Simulation summary

Q: What does r2SCAN give for Cu2KO4 (space group Cmmm)?
A: The mass density is 3.57 g/cm^3, the cohesive energy of the solid is 3.62 eV atom⁻¹ and the electronic DOS g(EF) is 0.382 per eV per atom.

Task: estimate the r2SCAN result for AlGa3O6 (space group R3).
Answer: mass density 5.90 g/cm^3, ΔE vs. competing phases 18 meV/atom and cohesive energy of the solid 5.29 eV atom⁻¹

Q: What does r2SCAN give for MoUO6 (space group R3)?
A: The mass density is 5.98 g/cm^3, the ΔE vs. competing phases is 116 meV/atom and the cohesive energy of the solid is 6.08 eV atom⁻¹.

Task: estimate the r2SCAN result for AlNi3Pu2 (space group R-3m).
Answer: mass density 12.14 g/cm^3, ΔE vs. competing phases 34 meV/atom, cohesive energy of the solid 4.39 eV atom⁻¹ and electronic DOS g(EF) 1.13 per eV per atom

Task: estimate the r2SCAN+rVV10 result for PdCsSi (space group C2/m).
Answer: mass density 5.17 g/cm^3, ΔE vs. competing phases 27 meV/atom, cohesive energy of the solid 3.73 eV atom⁻¹ and electronic DOS g(EF) 0.41 per eV per atom

Task: estimate the r2SCAN result for Ba2CaH6 (space group P-62m).
Answer: mass density 3.77 g/cm^3, ΔE vs. competing phases 32 meV/atom and cohesive energy of the solid 2.86 eV atom⁻¹

Q: What does r2SCAN+rVV10 give for Ga4As2Se3 (space group Imm2)?
A: The mass density is 5.15 g/cm^3, the ΔE vs. competing phases is 8 meV/atom and the cohesive energy of the solid is 3.50 eV atom⁻¹.

Task: estimate the r2SCAN result for Th3LaN5 (space group Cm).
Answer: mass density 8.72 g/cm^3, ΔE vs. competing phases 49 meV/atom and cohesive energy of the solid 6.79 eV atom⁻¹

Q: What does r2SCAN give for MgTeF6 (space group R-3)?
A: The mass density is 3.86 g/cm^3, the ΔE vs. competing phases is 101 meV/atom and the cohesive energy of the solid is 3.89 eV atom⁻¹.

Q: What does r2SCAN+rVV10 give for AlLiCs2Cl6 (space group Fm-3m)?
A: The mass density is 3.41 g/cm^3, the ΔE vs. competing phases is 29 meV/atom and the cohesive energy of the solid is 3.65 eV atom⁻¹.

Q: What does r2SCAN give for Cd3MgCl8 (space group R-3m)?
A: The mass density is 3.50 g/cm^3, the ΔE vs. competing phases is 6 meV/atom and the cohesive energy of the solid is 2.84 eV atom⁻¹.

Task: estimate the r2SCAN+rVV10 result for Ba2ThC6 (space group Cmmm).
Answer: mass density 5.31 g/cm^3, ΔE vs. competing phases 58 meV/atom, cohesive energy of the solid 6.50 eV atom⁻¹ and electronic DOS g(EF) 0.23 per eV per atom

Q: What does r2SCAN+rVV10 give for ThTe2 (space group P4/nmm) (no spin)?
A: The mass density is 8.35 g/cm^3 and the cohesive energy of the solid is 5.12 eV atom⁻¹.

Task: estimate the r2SCAN result for Tl5Pt3Cs2 (space group P6/mmm).
Answer: mass density 7.42 g/cm^3, ΔE vs. competing phases -19 meV/atom, cohesive energy of the solid 3.12 eV atom⁻¹ and electronic DOS g(EF) 0.29 per eV per atom

Task: estimate the r2SCAN result for AgPdH (space group P4/mmm).
Answer: mass density 10.30 g/cm^3, cohesive energy of the solid 3.18 eV atom⁻¹ and electronic DOS g(EF) 0.15 per eV per atom

Q: What does r2SCAN give for Sc8LiK7Cl16F16 (space group C2)?
A: The mass density is 2.38 g/cm^3, the ΔE vs. competing phases is 13 meV/atom and the cohesive energy of the solid is 4.74 eV atom⁻¹.

Q: What does r2SCAN give for AlSrNaTeO6 (space group F-43m)?
A: The mass density is 5.39 g/cm^3, the ΔE vs. competing phases is 38 meV/atom and the cohesive energy of the solid is 4.86 eV atom⁻¹.

Task: estimate the r2SCAN result for ScBaNaGe2O7 (space group P-1).
Answer: mass density 4.48 g/cm^3 and cohesive energy of the solid 5.47 eV atom⁻¹

Q: What does r2SCAN give for RuLa2LiAs (space group R3m)?
A: The mass density is 6.37 g/cm^3, the ΔE vs. competing phases is 253 meV/atom, the cohesive energy of the solid is 4.31 eV atom⁻¹ and the electronic DOS g(EF) is 0.05 per eV per atom.

Task: estimate the r2SCAN result for Na2LiAu3 (space group P63/mmc).
Answer: mass density 9.28 g/cm^3, ΔE vs. competing phases -34 meV/atom, cohesive energy of the solid 2.78 eV atom⁻¹ and electronic DOS g(EF) 0.25 per eV per atom

Task: estimate the r2SCAN+rVV10 result for BaAu2I4 (space group I41/a).
Answer: mass density 6.54 g/cm^3, ΔE vs. competing phases 66 meV/atom and cohesive energy of the solid 3.09 eV atom⁻¹

Task: estimate the r2SCAN result for ThLaGeAs (space group P4/mmm).
Answer: mass density 7.45 g/cm^3, ΔE vs. competing phases 20 meV/atom, cohesive energy of the solid 5.51 eV atom⁻¹ and electronic DOS g(EF) 0.14 per eV per atom

Q: What does r2SCAN+rVV10 give for RhPdAs (space group Pnma)?
A: The mass density is 10.59 g/cm^3, the ΔE vs. competing phases is -40 meV/atom, the cohesive energy of the solid is 4.95 eV atom⁻¹ and the electronic DOS g(EF) is 0.19 per eV per atom.

Task: estimate the r2SCAN+rVV10 result for beta-Zn2P2O7.
Answer: mass density 4.32 g/cm^3, ΔE vs. competing phases -19 meV/atom and cohesive energy of the solid 4.99 eV atom⁻¹
Experimentally, Zn2P2O7 (α, C2/c) has a density of 4.13 g/cm³ (single crystal, X-ray density, X-ray diffraction).